Task: estimate the PW6B95-D3(BJ)//ωB97X-D3(BJ) result for the gas-phase reaction NH3 + cyclo[NHSiH2NHSiH2] → NH2SiH2NHSiH2NH2 (second reactant: a molecular model of a silazane ring of two Si; surface modeled: silicon nitride) (remark: not checked against measurements; a structure keeps a stray imaginary mode).
Answer: enthalpy change of the reaction at 298 K -79.5 kJ mol⁻¹

Q: What does PBE0-D3(BJ)//ωB97X-D3(BJ) give for RhCl(PF3)2 + Zn(C2H5)2 → Rh(C2H5)(PF3)2 + Zn(C2H5)Cl (gas-phase ligand exchange) (remark: not checked against measurements)?
A: The enthalpy change of the reaction at 298 K is -97.8 kJ mol⁻¹.

Task: estimate the ωB97M-V//PBE0-D3(BJ) result for the gas-phase reaction Al(CH3)ClF → AlF + CH3Cl (remark: not checked against measurements).
Answer: reaction enthalpy ΔrH at T = 298 K 276.0 kJ mol⁻¹

Q: What does PW6B95-D3(BJ)//ωB97X-D3(BJ) give for the gas-phase silylation InCl3 + SiHCl3 → In(SiCl3)Cl2 + HCl (remark: not checked against measurements)?
A: The enthalpy change of the reaction at 298 K is 64.6 kJ mol⁻¹.

Q: What does PBE0-D3(BJ) give for the gas-phase reaction Al(Me-amd)(C2H5)2 → Al(Me-amd)(C2H5)(CH2) + CH3 (Me-amd: N,N'-dimethylacetamidinate) (remark: not checked against measurements)?
A: The reaction enthalpy ΔrH at T = 298 K is 343.5 kJ mol⁻¹ and the entropy change on reaction at a temperature of 298 K and a pressure of 1 bar is 176 J/(mol K).

Task: estimate the ωB97M-V//PBE0-D3(BJ) result for the gas-phase reaction Mo(OEt)5 → MoH(OEt)4 + MeCHO (remark: not checked against measurements).
Answer: reaction enthalpy ΔHr at T = 298 K 167.4 kJ mol⁻¹, reaction Gibbs free energy at 298 K and 1 bar 112 kJ mol⁻¹, reaction Gibbs free energy at 500 K and 1 bar 73 kJ mol⁻¹ and reaction Gibbs free energy at 700 K and 1 bar 34 kJ mol⁻¹

Q: What does RPBE//PBE0-D3(BJ) give for the gas-phase reaction Zn(N(CH3)2)(C2H5) → ZnH(C2H5) + CH3NCH2 (remark: not checked against measurements)?
A: The reaction enthalpy ΔrH at T = 298 K is 72.6 kJ mol⁻¹.

Q: What does ωB97M-V//PBE0-D3(BJ) give for the gas-phase reaction GaMe2(NMe2) → GaHMe2 + MeN=CH2 (remark: not checked against measurements)?
A: The reaction enthalpy ΔHr at T = 298 K is 142.1 kJ mol⁻¹, the reaction Gibbs free energy at 298 K and 1 bar is 91 kJ mol⁻¹, the reaction Gibbs free energy at 500 K and 1 bar is 56 kJ mol⁻¹ and the reaction Gibbs free energy at 700 K and 1 bar is 21 kJ mol⁻¹.

Q: What does ωB97M(2)//PBE0-D3(BJ) give for the gas-phase reaction CH3CH(CH3)NH2 → CH3CHCH2 + NH3 (remark: not checked against measurements)?
A: The reaction enthalpy ΔrH at T = 298 K is 64.8 kJ mol⁻¹.

Task: estimate the ωB97M(2)//PBE0-D3(BJ) result for the gas-phase reaction Ca(OiPr)2 → Ca(OH)(OiPr) + propene (remark: not checked against measurements).
Answer: reaction enthalpy ΔHr at T = 298 K 62.7 kJ mol⁻¹

Q: What does r2SCAN-D4//ωB97X-D3(BJ) give for gas-phase abstraction from MoOF4 by SiH3 to form MoOF3 and SiH3F (remark: the same calculation in ωB97M-V missed its lab check on transition metals' reaction enthalpies)?
A: The enthalpy change of the reaction at 298 K is -140.2 kJ mol⁻¹.

Task: estimate the PBE0-D3(BJ)//ωB97X-D3(BJ) result for the vapor-phase oxidative addition (OA) step PtCl2(CO)2 + HCl → PtHCl3(CO)2 (remark: the same calculation in ωB97M-V missed its lab check on transition metals' reaction enthalpies).
Answer: enthalpy change of the reaction at 298 K 120.9 kJ mol⁻¹

Task: estimate the r2SCAN-D4//ωB97X-D3(BJ) result for the gas-phase reaction HfCl4 + Si(NH2)3 → HfCl3 + SiCl(NH2)3 (second reactant: a molecular model of a K centre, which is a threefold Si with an unpaired electron; surface modeled: silicon nitride) (remark: not checked against measurements; the pair has a much lower bound form, so the molecule may stay on the site instead; strong spin-orbit coupling is left out).
Answer: enthalpy change of the reaction at 298 K 10.4 kJ mol⁻¹

Task: estimate the ωB97M(2)//PBE0-D3(BJ) result for the gas-phase reaction Rh(acac)(cod) + NH3 → Rh(NH2)(cod) + Hacac (acac: acetylacetonato, cod: 1,5-cyclooctadiene) (remark: not checked against measurements).
Answer: reaction enthalpy ΔHr at T = 298 K 189.9 kJ mol⁻¹

Task: estimate the PBE0-D3(BJ)//ωB97X-D3(BJ) result for the gas-phase reaction WF6 + SiCl(OSiH3)3 → WClF5 + SiF(OSiH3)3 (second reactant: a molecular model of a chloride; surface modeled: silica) (remark: not checked against measurements).
Answer: enthalpy change of the reaction at 298 K -13.0 kJ mol⁻¹

Task: estimate the CCSD(T)//ωB97X-D3(BJ) result for the gas-phase reaction SiCl(CH3)3 + SiH3OH → Si(CH3)3(OSiH3) + HCl (second reactant: a molecular model of a lone silanol, in its smallest model; surface modeled: silica) (remark: not checked against measurements).
Answer: enthalpy change of the reaction at 298 K -15.9 kJ mol⁻¹

Task: estimate the RPBE//PBE0-D3(BJ) result for the gas-phase reaction OCHCHCO → OCCHCO + H (remark: not checked against measurements).
Answer: reaction enthalpy ΔrH at T = 298 K 334.2 kJ mol⁻¹

Task: estimate the PBE0-D3(BJ)//ωB97X-D3(BJ) result for the gas-phase ligand exchange WH2Cp2 + SiH2Cl2 → WHCp2Cl + SiH3Cl (remark: not checked against measurements).
Answer: enthalpy change of the reaction at 298 K 29.4 kJ mol⁻¹

Q: What does CCSD(T)//PBE0-D3(BJ) give for the gas-phase reaction SiH2(NMe2)2 + HF → SiHF(NMe2)2 + H2?
A: The reaction enthalpy ΔHr at T = 298 K is -152.6 kJ mol⁻¹.

Q: What does r2SCAN+rVV10//PBE0-D3(BJ) give for the gas-phase reaction RuCl4 → RuCl3 + Cl (remark: not checked against measurements; a ground state's spin is unsure)?
A: The reaction enthalpy ΔrH at T = 298 K is 256.5 kJ mol⁻¹.

Task: estimate the ωB97M(2)//PBE0-D3(BJ) result for the gas-phase reaction SrCp2 + NH3 → SrCp(NH2) + CpH (remark: not checked against measurements).
Answer: reaction enthalpy ΔHr at T = 298 K 160.6 kJ mol⁻¹

Q: What does r2SCAN-D4//ωB97X-D3(BJ) give for the gas-phase reaction SiH(CH3)3 + HCOOH → Si(CH3)3(OCHO) + H2?
A: The enthalpy change of the reaction at 298 K is -101.6 kJ mol⁻¹.

Task: estimate the ωB97M-V//PBE0-D3(BJ) result for the gas-phase reaction SiH2I2 + NH3 → SiHI2(NH2) + H2.
Answer: reaction enthalpy ΔHr at T = 298 K -51.6 kJ mol⁻¹, reaction Gibbs free energy at 298 K and 1 bar -47 kJ mol⁻¹, reaction Gibbs free energy at 500 K and 1 bar -45 kJ mol⁻¹ and reaction Gibbs free energy at 700 K and 1 bar -44 kJ mol⁻¹

Q: What does r2SCAN-D4//ωB97X-D3(BJ) give for ScBr3 + AlCl3 → ScBr2Cl + AlBrCl2 (gas-phase ligand exchange) (remark: not checked against measurements)?
A: The enthalpy change of the reaction at 298 K is 2.7 kJ mol⁻¹.

Task: estimate the PBE0-D3(BJ) result for the gas-phase reaction SiH4 + NH3 → SiH3(NH2) + H2.
Answer: reaction enthalpy ΔHr at T = 298 K -25.5 kJ mol⁻¹ and reaction entropy at a temperature of 298 K and a pressure of 1 bar -2 J/(mol K)

Task: estimate the ωB97M-V//ωB97X-D3(BJ) result for the gas-phase ligand exchange ZrF4 + AlI3 → ZrF3I + AlFI2 (remark: not checked against measurements).
Answer: enthalpy change of the reaction at 298 K 6.3 kJ mol⁻¹, reaction Gibbs free energy (T = 100 °C, p = 1 bar) -2.5 kJ mol⁻¹, reaction Gibbs free energy (T = 200 °C, p = 1 bar) -5.0 kJ mol⁻¹, reaction Gibbs free energy (T = 300 °C, p = 1 bar) -7.5 kJ mol⁻¹ and reaction Gibbs free energy (T = 400 °C, p = 1 bar) -10.0 kJ mol⁻¹

Task: estimate the CCSD(T)//ωB97X-D3(BJ) result for the gas-phase conversion of Pt(CH3)2(CO)2 to Pt(SiH3)(CH3)(CO)2 via silylation by SiH4 with release of CH4 (remark: not checked against measurements).
Answer: enthalpy change of the reaction at 298 K -83.8 kJ mol⁻¹

Task: estimate the ωB97M-V//PBE0-D3(BJ) result for the gas-phase reaction BMe3 + H2S → BMe2(SH) + CH4 (remark: not checked against measurements).
Answer: reaction enthalpy ΔHr at T = 298 K -80.4 kJ mol⁻¹, reaction Gibbs free energy at 298 K and 1 bar -76 kJ mol⁻¹, reaction Gibbs free energy at 500 K and 1 bar -73 kJ mol⁻¹ and reaction Gibbs free energy at 700 K and 1 bar -71 kJ mol⁻¹

Q: What does ωB97M(2)//PBE0-D3(BJ) give for the gas-phase reaction Sc(MeCp)3 → Sc(cyclo[C(CH2)CHCHCHCH])(MeCp) + MeCpH (MeCpH: 1-methylcyclopentadiene) (remark: not checked against measurements)?
A: The reaction enthalpy ΔrH at T = 298 K is 206.8 kJ mol⁻¹.

Task: estimate the ωB97M(2)//PBE0-D3(BJ) result for the gas-phase reaction Al(CH3O)Cl2 → AlCl2 + CH3O (remark: not checked against measurements).
Answer: reaction enthalpy ΔrH at T = 298 K 469.2 kJ mol⁻¹

Q: What does r2SCAN-D4//ωB97X-D3(BJ) give for the insertion channel of the gas-phase SiH2 + SiCl4 reaction leading to SiH2ClSiCl3?
A: The enthalpy change of the reaction at 298 K is -247.3 kJ mol⁻¹.

Q: What does ωB97M(2)//PBE0-D3(BJ) give for the gas-phase reaction TiHBr3 → TiBr2 + HBr (remark: not checked against measurements)?
A: The reaction enthalpy ΔHr at T = 298 K is 219.9 kJ mol⁻¹.